aqueous conversion of [ZrCl(OH)(H2O)6]²⁺ (dodecahedral, singlet) to [ZrCl(OH)(H2O)5]²⁺ (pentagonal bipyramidal, singlet), atom balance closed with H2O(liq) | ωB97M-V/SMD//B3LYP-D4 with 12 explicit outer waters and a learned potential's vibrations (remark: not checked against measurements; unsure by about 10 kJ/mol) | standard Gibbs free energy change at 25 °C: 33.0 kJ/mol
aqueous conversion of C4H5O5⁻ (singlet, closed by a hydrogen bond from an acidic OH to another of its oxygens, protonated at alcohol O and carboxyl O) to C4H5O5⁻ (singlet, protonated at alcohol O and carboxyl O), ligand, in any protonation state: L-malate | ωB97M-V/SMD//B3LYP-D4 with 12 explicit outer waters and a learned potential's vibrations (remark: not checked against measurements; unsure by about 10 kJ/mol) | standard Gibbs free energy change at 25 °C: 2.0 kJ/mol
aqueous conversion of [Mn(C3H4N2)(H2O)5]²⁺ (octahedral, sextet, ligand bound by 1 ring N, protonated at ring N) to [Mn(C3H4N2)(H2O)4]²⁺ (trigonal bipyramidal, sextet, ligand bound by 1 ring N, protonated at ring N), balanced by liquid water; ligand, in any protonation state: imidazole | LC-ωPBE-D3(BJ)/SMD//B3LYP-D4 with no outer waters (remark: not checked against measurements) | standard Gibbs free energy change at 25 °C: 5.0 kJ/mol
aqueous conversion of [Cu(C3H6NO2)(H2O)] (T-shaped, singlet, ligand bound by 1 amine N and 1 carboxyl O) to [Cu(C3H6NO2)(H2O)2] (T-shaped, singlet, ligand bound by 1 amine N), balanced by liquid water; ligand, in any protonation state: β-alaninate | PBE0-D3(BJ)/SMD//B3LYP-D4 with no outer waters (remark: not checked against measurements) | standard Gibbs free energy change at 25 °C: 11.7 kJ/mol
aqueous conversion of [Ti(C2H5O2)(OH)3] (distorted trigonal bipyramidal, singlet, ligand bound by 1 alcohol O and 1 alcohol OH, protonated at coordinated alcohol O) to [Ti(C2H5O2)(OH)3(H2O)] (octahedral, singlet, ligand bound by 1 alcohol O and 1 alcohol OH, protonated at coordinated alcohol O), balanced by liquid water; ligand, in any protonation state: ethylene glycol | LC-ωPBE-D3(BJ)/SMD//B3LYP-D4 with no outer waters (remark: not checked against measurements) | standard Gibbs free energy change at 25 °C: 21.1 kJ/mol
aqueous conversion of [Zn(C3H2O4)(OH)(H2O)3]⁻ (distorted trigonal bipyramidal, singlet, ligand bound by 1 carboxyl O) to [Zn(C3H2O4)(OH)(H2O)2]⁻ (tetrahedral, singlet, ligand bound by 1 carboxyl O), balanced by liquid water; ligand, in any protonation state: malonate | ωB97M-V/SMD//B3LYP-D4 with no outer waters (remark: not checked against measurements) | standard Gibbs free energy change at 25 °C: -6.8 kJ/mol
aqueous conversion of [ReO2(O2)(OH)(H2O)] (roughly octahedral, singlet, ligand bound by 2 O) to [ReO3(HO2)(H2O)] (trigonal bipyramidal, singlet, ligand bound by 1 O, protonated at O), balanced by liquid water; ligand, in any protonation state: peroxide | PBE0-D3(BJ)/SMD//B3LYP-D4 with no outer waters (remark: not checked against measurements) | standard Gibbs free energy change at 25 °C: 4.2 kJ/mol
aqueous conversion of [Fe(C3H4N2)(H2O)5]²⁺ (octahedral, quintet, ligand bound by 1 ring N, protonated at ring N) to [Fe(C3H4N2)(H2O)4]²⁺ (trigonal bipyramidal, quintet, ligand bound by 1 ring N, protonated at ring N), balanced by liquid water; ligand, in any protonation state: imidazole | LC-ωPBE-D3(BJ)/SMD//B3LYP-D4 with no outer waters (remark: not checked against measurements) | standard Gibbs free energy change at 25 °C: 5.0 kJ/mol
aqueous conversion of [Mn(HPO4)(H2O)5] (octahedral, sextet, ligand bound by 1 phosphoryl O, protonated at phosphoryl O) to [Mn(HPO4)(H2O)4] (octahedral, sextet, ligand bound by 2 phosphoryl O, protonated at phosphoryl O), balanced by liquid water; ligand, in any protonation state: phosphate | PBE0-D3(BJ)/SMD//B3LYP-D4 with no outer waters (remark: not checked against measurements) | standard Gibbs free energy change at 25 °C: 9.1 kJ/mol
the aqueous conversion of [Ag(C2O4)(H2O)2]⁻ (roughly tetrahedral, singlet, ligand bound by 2 carboxyl O) to [Ag(C2O4)(H2O)]⁻ (T-shaped, singlet, ligand bound by 2 carboxyl O), balanced by liquid water; ligand, in any protonation state: oxalate | ωB97M-V/SMD//B3LYP-D4 with no outer waters (remark: not checked against measurements) | standard Gibbs free energy change at 25 °C: 4.0 kJ/mol
the aqueous conversion of [In(C5H7O2)(OH)(H2O)3]⁺ (octahedral, singlet, ligand bound by 2 carbonyl O) to [In(C5H7O2)(OH)(H2O)2]⁺ (trigonal bipyramidal, singlet, ligand bound by 2 carbonyl O), balanced by liquid water; ligand, in any protonation state: acetylacetonate | r²SCAN-D4/SMD//B3LYP-D4 with no outer waters (remark: not checked against measurements) | standard Gibbs free energy change at 25 °C: 20.8 kJ/mol
aqueous conversion of [Fe(C3H7NO2)(OH)(H2O)4]²⁺ (octahedral, sextet, ligand bound by 1 carboxyl O, protonated at amine N) to [Fe(C3H6NO2)(H2O)4]²⁺ (octahedral, sextet, ligand bound by 1 amine N and 1 carboxyl O), balanced by liquid water; ligand, in any protonation state: L-alaninate | PBE0-D3(BJ)/SMD//B3LYP-D4 with no outer waters (remark: not checked against measurements) | standard Gibbs free energy change at 25 °C: 7.9 kJ/mol
aqueous conversion of [Ni(C2H6NO)(H2O)4]⁺ (octahedral, triplet, ligand bound by 1 alcohol O and 1 amine N) to [Ni(C2H7NO)(OH)(H2O)4]⁺ (octahedral, triplet, ligand bound by 1 amine N, protonated at alcohol O), balanced by liquid water; ligand, in any protonation state: ethanolamine | r²SCAN-D4/SMD//B3LYP-D4 with no outer waters (remark: not checked against measurements) | standard Gibbs free energy change at 25 °C: -0.4 kJ/mol
reaction [ZrCl(OH)3(H2O)2] (distorted octahedral, S = 0) → [ZrCl(OH)3(H2O)] (trigonal bipyramidal, S = 0) in water, atom balance closed with H2O(liq) | LC-ωPBE-D3(BJ)/SMD//B3LYP-D4 with no outer waters (remark: not checked against measurements) | standard Gibbs free energy change at 25 °C: 24.2 kJ/mol
aqueous conversion of [Ta(C7H5O2)(OH)4(H2O)] (distorted octahedral, singlet, ligand bound by 1 carboxyl O) to [Ta(C7H5O2)(OH)4] (octahedral, singlet, ligand bound by 2 carboxyl O), balanced by liquid water; ligand, in any protonation state: benzoate | PBE0-D3(BJ)/SMD//B3LYP-D4 with no outer waters (remark: not checked against measurements) | standard Gibbs free energy change at 25 °C: 9.4 kJ/mol
the aqueous conversion of [VO2F2]⁻ (tetrahedral, singlet) to [VO2F2(H2O)2]⁻ (octahedral, singlet), balanced by liquid water | ωB97M-V/SMD//B3LYP-D4 with 12 explicit outer waters and a learned potential's vibrations (remark: not checked against measurements; unsure by about 10 kJ/mol) | standard Gibbs free energy change at 25 °C: 29.0 kJ/mol
aqueous conversion of [Cu(C5H7O2)(OH)]⁻ (T-shaped, singlet, ligand bound by 2 carbonyl O) to [Cu(C5H7O2)(OH)]⁻ (linear, singlet, ligand bound by 1 C), ligand, in any protonation state: acetylacetonate | r²SCAN-D4/SMD//B3LYP-D4 with no outer waters (remark: not checked against measurements) | standard Gibbs free energy change at 25 °C: 5.7 kJ/mol
aqueous conversion of [SbCl3(H2O)] (seesaw, singlet) to [SbCl3] (trigonal pyramidal, singlet), atom balance closed with H2O(liq) | ωB97M-V/SMD//B3LYP-D4 with no outer waters (remark: not checked against measurements) | standard Gibbs free energy change at 25 °C: -2.2 kJ/mol
aqueous conversion of [Zn(HO2)(OH)(H2O)3] (distorted trigonal bipyramidal, singlet, ligand bound by 1 O, protonated at O) to [Zn(H2O2)(OH)2(H2O)] (tetrahedral, singlet, ligand bound by 1 OH, protonated at O and coordinated O), balanced by liquid water; ligand, in any protonation state: peroxide | PBE0-D3(BJ)/SMD//B3LYP-D4 with no outer waters (remark: not checked against measurements) | standard Gibbs free energy change at 25 °C: -1.4 kJ/mol
aqueous conversion of [Zn(C2H4NO2)(OH)(H2O)3] (octahedral, singlet, ligand bound by 1 amine N and 1 carboxyl O) to [Zn(C2H4NO2)(OH)(H2O)2] (trigonal bipyramidal, singlet, ligand bound by 1 amine N and 1 carboxyl O), balanced by liquid water; ligand, in any protonation state: glycinate | r²SCAN-D4/SMD//B3LYP-D4 with no outer waters (remark: not checked against measurements) | standard Gibbs free energy change at 25 °C: -8.5 kJ/mol
aqueous conversion of [YF2(OH)(H2O)4] (capped octahedral, singlet) to [YF2(OH)(H2O)3] (octahedral, singlet), atom balance closed with H2O(liq) | PBE0-D3(BJ)/SMD//B3LYP-D4 with no outer waters (remark: not checked against measurements) | standard Gibbs free energy change at 25 °C: -15.9 kJ/mol
the aqueous conversion of [FeF3(OH)(H2O)2]²⁻ (octahedral, quintet) to [FeF3(OH)]²⁻ (tetrahedral, quintet), balanced by liquid water | ωB97M-V/SMD//B3LYP-D4 with 12 explicit outer waters and a learned potential's vibrations (remark: not checked against measurements; unsure by about 10 kJ/mol) | standard Gibbs free energy change at 25 °C: 40.0 kJ/mol
the aqueous conversion of [Zn(NO2)(H2O)4]⁺ (octahedral, singlet, ligand bound by 2 O) to [Zn(NO2)(H2O)5]⁺ (octahedral, singlet, ligand bound by 1 N), balanced by liquid water; ligand, in any protonation state: nitrite | ωB97M-V/SMD//B3LYP-D4 with 12 explicit outer waters and a learned potential's vibrations (remark: not checked against measurements; unsure by about 10 kJ/mol) | standard Gibbs free energy change at 25 °C: 19.0 kJ/mol
aqueous conversion of [Co(C2H3N3)2(H2O)4]²⁺ (octahedral, quartet, ligand bound by 2 ring N, protonated at ring N ×2) to [Co(C2H3N3)2(H2O)3]²⁺ (trigonal bipyramidal, quartet, ligand bound by 2 ring N, protonated at ring N ×2), balanced by liquid water; ligand, in any protonation state: 1,2,4-triazole | PBE0-D3(BJ)/SMD//B3LYP-D4 with no outer waters (remark: not checked against measurements) | standard Gibbs free energy change at 25 °C: 15.6 kJ/mol
aqueous conversion of [Sc(NO3)(H2O)5]²⁺ (pentagonal bipyramidal, singlet, ligand bound by 2 O) to [Sc(NO3)(H2O)7]²⁺ (square antiprismatic, singlet, ligand bound by 1 O), balanced by liquid water; ligand, in any protonation state: nitrate | PBE0-D3(BJ)/SMD//B3LYP-D4 with no outer waters (remark: not checked against measurements) | standard Gibbs free energy change at 25 °C: 36.9 kJ/mol
aqueous conversion of [YCl2(OH)(H2O)4] (pentagonal bipyramidal, singlet) to [YCl2(OH)(H2O)3] (octahedral, singlet), atom balance closed with H2O(liq) | ωB97M-V/SMD//B3LYP-D4 with no outer waters (remark: not checked against measurements) | standard Gibbs free energy change at 25 °C: -1.3 kJ/mol
aqueous conversion of [Hf(HO2)2(O2)(OH)2]²⁻ (distorted pentagonal bipyramidal, singlet, ligand bound by 4 O and 1 OH, protonated at O and coordinated O) to [Hf(HO2)(O2)2(OH)]²⁻ (pentagonal bipyramidal, singlet, ligand bound by 5 O and 1 OH, protonated at coordinated O), balanced by liquid water; ligand, in any protonation state: peroxide | ωB97M-V/SMD//B3LYP-D4 with no outer waters (remark: not checked against measurements) | standard Gibbs free energy change at 25 °C: -0.3 kJ/mol
aqueous conversion of [Hf(C3H2O4)(OH)2(H2O)3] (distorted pentagonal bipyramidal, singlet, ligand bound by 2 carboxyl O) to [Hf(C3H3O4)(OH)3(H2O)2] (octahedral, singlet, ligand bound by 1 carboxyl O, protonated at carboxyl O), balanced by liquid water; ligand, in any protonation state: malonate | PBE0-D3(BJ)/SMD//B3LYP-D4 with no outer waters (remark: not checked against measurements) | standard Gibbs free energy change at 25 °C: 8.7 kJ/mol
the aqueous conversion of [FeF(OH)(H2O)4] (octahedral, quintet) to [FeF(OH)(H2O)3] (square pyramidal, quintet), balanced by liquid water | PBE0-D3(BJ)/SMD//B3LYP-D4 with no outer waters (remark: not checked against measurements) | standard Gibbs free energy change at 25 °C: -6.8 kJ/mol
aqueous conversion of [Zn(C2H8N2)2(H2O)2]²⁺ (octahedral, singlet, ligand bound by 4 amine N) to [Zn(C2H8N2)2(H2O)]²⁺ (trigonal bipyramidal, singlet, ligand bound by 4 amine N), balanced by liquid water; ligand, in any protonation state: ethylenediamine | PBE0-D3(BJ)/SMD//B3LYP-D4 with no outer waters (remark: not checked against measurements) | standard Gibbs free energy change at 25 °C: -6.7 kJ/mol
aqueous conversion of [Ru(NH3)(OH)4(H2O)] (octahedral, triplet) to [Ru(NH3)(OH)4] (trigonal bipyramidal, singlet), atom balance closed with H2O(liq) | LC-ωPBE-D3(BJ)/SMD//B3LYP-D4 with no outer waters (remark: not checked against measurements) | standard Gibbs free energy change at 25 °C: 1.5 kJ/mol
aqueous conversion of [CuF(H2O)2] (T-shaped, singlet) to [CuF(H2O)] (linear, singlet), atom balance closed with H2O(liq) | PBE0-D3(BJ)/SMD//B3LYP-D4 with no outer waters (remark: not checked against measurements) | standard Gibbs free energy change at 25 °C: -7.1 kJ/mol